{"formula": "4-cation-layer unsupported (101) slab of anatase TiO₂ (space group I41/amd)", "case": "2×1 cell, with 2 × (O replaced by 2 F) on each face per 39 Å² cell", "xc": "one-shot HSE06 on r2SCAN+rVV10 orbitals and geometries", "remark": "not checked against measurements; one-shot gaps come out too wide in this compound; the k-mesh can miss a band edge", "mean of the top- and bottom-surface EAs [eV]": 5.93, "calculated energy band gap (counting any surface states) [eV]": 4.37}
{"formula": "(Mg, Hf) co-doped layered hexagonal GaN with 16.7% Mg and 16.7% Hf on the cation sites, layers held flat", "case": "fully relaxed, single Ga₃₂Mg₈Hf₈N₄₈ SQS", "xc": "r2SCAN", "remark": "not checked against measurements", "a lattice parameter [Å]": 3.431, "unit-cell edge c [Å]": 4.598}
{"formula": "monoclinic P21/c ZrO₂ with 6.25% cation-site Gd doping and 1.56% of O sites vacant for charge compensation", "case": "epitaxially strained to the (001) plane of the polar phase at -3% biaxial strain, in its own lowest-energy orientation, single Zr₃₀Gd₂O₆₃ SQS", "xc": "LDA", "remark": "not checked against measurements; the monoclinic phase is strongly distorted", "average clamped static dielectric constant": 18.9, "static relative permittivity perpendicular to the film plane, strain held fixed, long axis along the normal and twofold axis lying in the plane": 16.7, "mean optical dielectric constant": 5.24, "lowest principal clamped static permittivity ε^S": 16.7, "ε2^S (static, ε1^S ≤ ε2^S ≤ ε3^S, principal values)": 19.0, "maximum principal value of the clamped static dielectric tensor (constant strain)": 20.9}
{"formula": "hydroxylated (1̄11) face of monoclinic-phase ZrO₂ bearing 4.5 bridging OH groups per square nanometer", "case": "surface Zr atom (bonded to 6 O, and to N of the adsorbate; 1.5 Å below the adsorbate-free surface's top heavy atom) beside the adsorbed product of the step O-Zr(C5H5)(NMe2)2* + H2O → O-Zr(C5H5)(NMe2)(OH)* + HNMe2 (earlier: ZrCp(NMe2)3 binds at O-H and loses NMe2 as HNMe2), surface coverage 0.75 nm⁻²", "xc": "r2SCAN on r2SCAN+rVV10 geometries", "remark": "the product may have lower forms", "Bader effective charge of zirconium in the ground state [e]": 2.65, "Zr Bader charge (core-hole state, incl. hole charge) [e]": 2.68}
{"formula": "clean Ru(0001)", "case": "Mo atom (in Cl3Mo; bonded to 3 Cl, and to 3 Ru of the surface) of the adsorbed product of the step MoCl4* → MoCl3* + Cl* (earlier: MoCl5 dissociates at its bond to Cl), surface coverage 0.99 nm⁻²", "xc": "r2SCAN ΔSCF on r2SCAN+rVV10 geometries", "remark": "its lab check passed, but had no case like this; its calibration, in a metal, may not carry over; the product may have lower forms; less sure for a transition metal in a compound", "Mo 3d5/2 BE (vs. EF, one-point calibration to experiment) [eV]": 228.25}
{"formula": "the aqueous cleavage of the Si-N bond of Si(NH2)3-NHBH2 (a cluster model of SiBN) by HF2⁻", "case": "3 further explicit waters, etchant at 1 mol/L, an alternative to the lowest path found, associative path", "xc": "r2SCAN-D4/SMD//B3LYP-D4", "remark": "this method missed its lab check; ωB97M-V's Si-N barriers are far below those from measured etch rates", "effective activation Gibbs energy at 25 °C (maximum rise above the lowest preceding minimum, reactants included) [kJ/mol]": 92.2}
{"formula": "the gas-phase dissociative electron attachment e⁻ + GeMe3(OMe) → GeMe3 + OCH3⁻", "xc": "B2GP-PLYP-D3(BJ)//ωB97X-D3(BJ)", "remark": "not checked against measurements", "thermodynamic threshold (T = 0 K) [eV]": 2.55}
{"formula": "PH₃ adsorbed on hydroxylated bixbyite Y₂O₃(111) with 3.1 × 10¹⁴ bridging OH per cm²", "case": "coverage 0.52 × 10¹⁴ cm⁻², molecular state", "xc": "r2SCAN+rVV10", "adsorption-induced deformation energy of the surface [eV]": 0.02, "distortion energy of the adsorbate, E_dist,ads [eV]": 0.01, "adsorbate-slab interaction energy, excluding deformation energies [eV]": -0.51, "E_ads,nl (nonlocal dispersion part of the adsorption energy) [eV]": -0.17, "ΔZPE of adsorption [eV]": 0.05, "largest harmonic wavenumber of the adsorbed species [cm^-1]": 2433}
{"formula": "TS1 structure on the aqueous-phase pathway for Y–O scission of YCl₂(H₂O)-OY(OH)₂(H₂O) (a molecular model of Y₂O₃) by the HF₂⁻ anion", "case": "3 further explicit waters, etchant at 1 mol/L, a path on which the metal first binds the new group; at this point: Y-F forms", "xc": "ωB97M-V/SMD//B3LYP-D4", "Y-O Wiberg bond order (bond to the leaving group)": 0.45, "IAO partial charge of the central Y [e]": 1.24, "q_IAO(leaving O) [e]": -0.84, "bond order (Wiberg) of the nascent Y–F bond": 0.12}
{"formula": "non-crystalline In₂O₃", "case": "O atom (bonded to 4 In; 3.00 Å from the defect) at interstitial H (charge -1; as H on metal; nearest metals In at 1.9 Å, In at 2.0 Å, In at 2.8 Å, In at 2.8 Å and In at 3.1 Å)", "xc": "LAK on r2SCAN geometries", "remark": "such values missed their lab check; a learned potential made the glass; usually not the lowest form at this charge; includes a lasting rearrangement of the glass", "¹⁷O QCC (C_Q) [MHz]": -2.65}
{"formula": "gaseous TeF2", "case": "name: tellurium difluoride", "xc": "ωB97M-V//ωB97X-D3(BJ)", "proportion of Te 5p character in the extra electron's orbital in the optimised anion structure [%]": 88, "proportion of F 2p character in the extra electron's orbital in the optimised anion structure [%]": 12, "root-mean-square (RMS) radius of the orbital occupied by the extra electron in the geometry-optimized anion [Å]": 1.7}
{"formula": "α-cristobalite SiO2(101) with 4.9 single silanols per nm²", "case": "reaction O-Mo(NtBu)2(NMe2)* + H2O → O-Mo(NtBu)(NHtBu)(NMe2)(OH)* (addition across a double bond; following O-H* + Mo(NtBu)2(NMe2)2 → O-Mo(NtBu)2(NMe2)* + HNMe2; the grafted Mo is bonded to one O of the surface), 1.63 nm² cell", "xc": "transition-state theory on r2SCAN+rVV10", "remark": "not checked against measurements", "log10[k(300 °C)/s⁻¹], starting from the adsorbed state": 4.0, "log10[k(400 °C)/s⁻¹], starting from the adsorbed state": 5.0}
{"formula": "zincite (ZnO)", "case": "Ca on the Zn site (Ca_Zn), BTE-RTA at 300 K, neutral defect density of 1e20 cm^-3", "xc": "r2SCAN + T-matrix and Boltzmann transport", "remark": "this method missed its lab check", "50% accumulation frequency of the lattice thermal conductivity [THz]": 2.2, "phonon mean free path (MFP) at which cumulative κ reaches 50% of the total [nm]": 84}
{"formula": "4H-SiC", "case": "Be on the Si site (Be_Si), 4H, hexagonal silicon site, -2 charge state, electron-phonon scattering neglected, isotropic average", "xc": "HSE06 (partly with r2SCAN force constants) + T-matrix and Boltzmann transport", "remark": "the same calculation in r2SCAN missed its lab check on dopants that give free carriers; the defect's scattering is probably a little low; the change in the bonds probably reaches beyond the atoms calculated", "κph (T = 300 K, n_def = 1 × 10¹⁷ cm⁻³) [W m⁻¹ K⁻¹]": 471, "lattice thermal conductivity at 300 K for a defect concentration of 1 × 10¹⁸ cm⁻³ [W m⁻¹ K⁻¹]": 470, "κL at 300 K with 1 × 10¹⁹ defects/cm³ [W m⁻¹ K⁻¹]": 455, "lattice thermal conductivity κL (300 K, 1e20 defects/cm³) [W m⁻¹ K⁻¹]": 366, "lattice part of the thermal conductivity at 300 K with 1 × 10²¹ defects per cm³ [W m⁻¹ K⁻¹]": 191}
{"formula": "MoSi2", "sg": "I4/mmm", "case": "free-standing 0.78 nm thick (001) film, 6 atomic layers, both faces Si-terminated and cut 1.29 Å above the next Mo layer, with 9.7 N atoms/nm² adsorbed in an ordered layer on the top face, 300 K, current along [010]", "xc": "RPBE on rescaled r2SCAN geometries", "remark": "not checked against measurements; for the clean film: very sensitive to the Fermi level", "ballistic conductance relative to the clean film along the same crystal direction": 1.50}
{"formula": "solid Y(iPr-guan)3", "case": "molecular crystal, space group P-1, 2 formula units per primitive cell", "xc": "rev-vdW-DF2", "volumetric mass density [g cm⁻³]": 1.181, "lowest optic mode frequency at the Brillouin-zone centre [cm^-1]": 26}
{"formula": "β-Si3N4(10-10) with 4.5 NH2 and 4.5 NH per nm²", "case": "band of the Si-N stretch of NH2 bonded to Si (mixed with the motion of the slab's own bonds; 3 modes per cell), 1.3 nm² cell", "xc": "PBEsol", "remark": "such values missed their lab check in r2SCAN+rVV10", "intensity-weighted band center in the harmonic approximation [cm^-1]": 847}
{"formula": "two-atom system of uncharged Co and Tl in free space", "case": "best candidate found for the electronic ground state", "xc": "scalar-relativistic r2SCAN", "energy of the HOMO with the atoms 2.4 Å apart [eV]": -4.26}
{"formula": "gas-phase reaction GeMe3(OMe) → GeHMe3 + HCHO", "xc": "transition-state theory on PBE0-D3(BJ)", "remark": "not checked against measurements", "decadic logarithm of k∞ in s⁻¹ at a temperature of 200 °C": -15.8, "decadic logarithm of k∞ in s⁻¹ at a temperature of 300 °C": -10.8, "decadic logarithm of k∞ in s⁻¹ at a temperature of 400 °C": -7.2}
{"formula": "interfacial Cu in the Mo(110)/Si₃N₄(0001) coincidence interface (beta polymorph of Si₃N₄)", "case": "solute at an Mo site, 1.2 Å from the interface plane, 1.05 nm² of interface per solute atom, matching 15:2 surface unit cells, rotated 19.5°, Si₃N₄ at 3.6% and 1.5% strain", "xc": "r2SCAN", "remark": "not checked against measurements; an idealized interface, with no sites tried inside the Si3N4", "E_seg vs. substitutional solute in bulk Mo (E_seg < 0: segregation favored) [eV]": -1.29}
{"formula": "As-for-S substitution in a freestanding 2H-phase MoS₂ monolayer", "xc": "HSE06", "charge state with the lowest formation energy at midgap EF [e]": -1, "highest thermodynamically stable charge state [e]": 0.00, "q_min (stable charge states) [e]": -1}
{"formula": "reaction Ir(acac)(CO)2* + O* → Ir(CH3C(O)CC(CH3)O)(CO)2* + OH* on Ir(111) precovered with 7.4 O per nm²", "case": "1.61 nm² cell, acac: acetylacetonate", "xc": "r2SCAN+rVV10//rev-vdW-DF2", "remark": "the same calculation in rev-vdW-DF2 missed its lab check on clean surfaces' barriers", "Ea relative to separately adsorbed reactants [eV]": 1.59}
{"formula": "one Ar atom on free-standing monolayer h-BN with a four-atom hole (one N and its three neighbours) whose 6 rim atoms are replaced by O", "xc": "transition-state theory on HSE06-D3(BJ) on r2SCAN+rVV10 geometries", "remark": "not checked against measurements; rough, by a factor of ten or more; no tunnelling", "log10 of the permeation rate per pore in s⁻¹ from the gas at 1 bar and 25 °C": -17.9, "log10 of the permeation rate per pore in s⁻¹ from the gas at 1 bar and 400 °C": -4.6}
{"formula": "zero-bias junction of FE Hf₀.₅Zr₀.₅O₂(001) (Pca2_1) with Ti-terminated TiN(111) on both sides", "case": "8 cation planes thick, ordered alloy, rock-salt TiN strained to fit the film, abrupt single-domain model, polarization counted from cubic fluorite, with 1/6 O added for each outermost cation at its top interface, polarized away from the top interface, at the interface that the polarization points away from", "xc": "r2SCAN+rVV10", "remark": "not checked against measurements; the film became distorted at an interface", "O(film)–Ti(electrode) contacts per unit interface area [per nm²]": 26.5, "min. contact length (film O to electrode Ti) [Å]": 2.09, "mean contact distance d(O_film–Ti_electrode) [Å]": 2.17, "Zr(film)–Ti(electrode) contacts per unit interface area [per nm²]": 12.6, "min. contact length (film Zr to electrode Ti) [Å]": 2.88, "mean contact distance d(Zr_film–Ti_electrode) [Å]": 3.41}